Simulation summary

## Ni₂MnFe [P4/mmm]
HSE12 results
remark: doubtful: it includes the strain energy of another functional's geometry
energy relative to the ordered Pmmm structure: 58.57 meV per atom

## MgSnS₂ [Pmm2]
LDA results
remark: doubtful: it includes the strain energy of another functional's geometry
energy relative to the ordered Pmmm structure: 10.97 meV per atom

## VZnHgGa [Pmma]
r2SCAN+rVV10 results
remark: doubtful: it includes the strain energy of another functional's geometry
energy relative to the ordered Pmmm structure: 8.431 meV per atom

## PbCdSn₂TeSe₃ [C2]
LDA results
remark: doubtful: it includes the strain energy of another functional's geometry
energy relative to the ordered Pmmm structure: 0.372 meV per atom

## PbCd2SnSe4 [Pmm2]
r2SCAN-L results
remark: doubtful: it includes the strain energy of another functional's geometry
energy relative to the ordered Pmmm structure: -25.16 meV per atom

## NiPdIn₂ [Pmmm], P4/mmm site ordering
HSE results
remark: doubtful: it includes the strain energy of another functional's geometry
energy relative to the ordered Pmmm structure: 15.01 meV per atom

## MgCd₃S₃Se [Fmm2]
HSE results
energy relative to the ordered Pmmm structure: -3.049 meV per atom

## W₂NiPt [I4/mmm]
HSE results
remark: doubtful: it includes the strain energy of another functional's geometry
energy relative to the ordered Pmmm structure: 27.84 meV per atom

## MgFePdPt [Pmma], Pmma site ordering, fraction of unlike pairs = 100%
TM results
remark: doubtful: it includes the strain energy of another functional's geometry
energy relative to the ordered Pmmm structure: -5.418 meV per atom

## Y₂ScInN₄ [Fmmm]
HSE results
energy relative to the ordered Pmmm structure: -21.81 meV per atom

## TiV₃Mn₄ [C2/m]
r²SCAN results
remark: doubtful: it includes the strain energy of another functional's geometry
energy relative to the ordered Pmmm structure: 0.739 meV per atom

## ordered Ta₂.₅Nb₂.₅Mn [Pmm2], Pmm2 site ordering, fraction of unlike pairs = 34%
OFR2 results
remark: doubtful: it includes the strain energy of another functional's geometry
energy relative to the ordered Pmmm structure: -2.903 meV per atom

## TiVCr2N4 [Pm]
OFR2 results
remark: doubtful: it includes the strain energy of another functional's geometry
energy relative to the ordered Pmmm structure: -3.816 meV per atom

## Pb₄SSeTe₂ [C2]
GGA-PBEsol results
remark: doubtful: the cells may differ in a second way, such as a distortion that only some of them made, so their differences needn't come from the stated change
energy relative to the ordered Pmmm structure: -24.12 meV per atom